hexagonal lanthanum oxide, oxygen divacancy, charge +1, spin 1/2, on the O site with 6 La at a mean 2.73 Å and the O site with 4 La at a mean 2.39 Å, about Cs symmetry, nucleus: O with 6 La at 2.55 to 2.80 Å, 6.18 Å from the atom with the most spin, mean of 2 alike / HSE06 / isotropic part of the ¹⁷O hyperfine tensor: -4.81 MHz / ¹⁷O anisotropic HFCC A_aniso (A∥ = A_iso + 2A_aniso): -0.70 MHz / ¹⁷O quadrupolar coupling constant CQ: 0.44 MHz / EFG asymmetry (Vxx − Vyy)/Vzz: 0.82 / spin-up minus spin-down electron count in the atom's Voronoi cell: 0.006 electrons / PAW-sphere s spin population of the atom: 0.001 electrons
Ga2O3 (amorphous), Ga atom (bonded to 4 O at 1.82 to 1.92 Å), defect-free quenched configuration #4 / r2SCAN (remark: such values missed their lab check; a learned potential made the glass; the sign means little, as η is near 1) / ⁷¹Ga NMR quadrupolar coupling parameter C_Q: -20.0 MHz / electric-field-gradient (EFG) asymmetry η: 0.97
organosilicate glass (SiCOH) with one methyl group to each Si (modelled as Si22C22O33H66), reaction Si-O + H2O → Si-OH + H-O of one molecule with one Si-O bond, at one 1.65 Å bond picked for a low transition state and for a low product, with the attacked Si bonded to 3 O and 1 C, and the leaving O to 2 Si at an angle of 128° to the bond, with the molecule beside it, before it reacts / r2SCAN+rVV10 (remark: the glass is a bond-switching model) / leaving-group distance d(Si–O_lg) at the attacked Si: 1.64 angstrom / distance between the attacked Si and the O of the molecule: 3.96 angstrom / d(O_molecule–H_transferred): 0.97 angstrom / distance between the leaving O and the transferred H: 3.51 angstrom
pristine W(110), reaction Si2Cl6 → Si(SiCl3)Cl2* + Cl* at a full inhibitor layer of butanethiol (bound by BuSH → C4H9* + S* + ½ H2; 2.7 per nm²), A = 1.48 nm² per cell / r2SCAN+rVV10 (remark: not checked against measurements) / reaction energy from the separated reactants to the adsorbed products: -0.09 eV
decomposition of the ZnI adsorbate to Zn and I adatoms on molybdenum (110) / r2SCAN+rVV10//rev-vdW-DF2 (remark: this method puts whole depositions too far uphill; a bond is so stretched that an adsorbate may be little more than its pieces) / reaction energy for separately adsorbed reactants and products: -0.28 eV
perovskite (SrTiO3)_8 containing 4 Sr-site La and 4 Ti-site Al, monoclinic Cc, single special quasirandom structure at zero stress, pseudocubic axes a ≤ b ≤ c / PBEsol on r2SCAN+rVV10 geometries (remark: this method missed its lab check) / a-axis high-frequency permittivity ε∞: 5.27 / relative permittivity at optical frequencies for E ∥ b: 5.35 / ε∞ along c: 5.35
the aqueous cleavage of the Ge-Ge bond of Ge(GeH3)3-GeH3 (a cluster model of germanium) by F⁻, 3 further explicit waters, etchant at 1 mol/L, direct path with no adduct / ωB97M-V/C-PCM//B3LYP-D4 (remark: this method missed its lab check; ωB97M-V's barriers for Ge and SiGe are far above those from measured etch rates) / Gibbs free energy of activation ΔG‡ at 25 °C for the greatest climb from the reactants or any previously reached minimum: 164.6 kJ mol⁻¹ / common logarithm of the transition-state theory (TST) rate per bond per second in 1 molar etchant at 25 °C: -16.0
AlZr (#63), substitutional Zr on the Al sublattice paired with a single Al vacancy / r2SCAN (remark: this method missed its lab check on diffusion in compounds; uses lower magnetic states in which it wasn't relaxed) / energy barrier for migration in the a direction, Em: 1.84 eV / Ea for diffusion ∥ a, including the formation energy, stoichiometric material at 300 °C: 5.04 eV / Em along c: 0.97 eV / Q∥c (formation plus migration), stoichiometric crystal at 300 °C: 4.16 eV
Ga2Rh5As (#55), relaxed using the r2SCAN functional, c the shortest axis and b the longest / r2SCAN with spin–orbit coupling / average Fermi velocity: 2.36 ×10⁵ m/s
Σ27 (115)[1-10] symmetric tilt grain boundary in CsCl-type RhAl / RPBE (remark: not checked against measurements) / work of separation (W_sep): 2.97 J/m^2
hydrogen interstitial (H_i) in amorphous InGaZnO4, number of atoms: 168, sample index: 3, Fermi level: CBM, reference: ½H2 / HISS (remark: a learned potential made the glass; the activation energy is too high, to judge by measurements; the highest saddle's energy is only estimated) / formation plus migration energy for long-range diffusion, from the lowest-energy site, charge state +1: 0.75 eV
bare (0001)-oriented α-Al2O3 substrate, ordered monolayer of the phosphonic acid C12H11O3P (R-PO(OH)2 → RPO3H* + H*, R = biphenyl-4-yl, H* on a surface anion), packing density 5.11 molecules/nm², 2 per supercell / optB88-vdW on rev-vdW-DF2 geometries (remark: this kind of calculation missed its lab check; such changes were mostly too negative; protons moved, so the layer isn't quite the equation's product; includes a rearrangement of the surface) / coating-induced vacuum level shift without band bending: -0.25 eV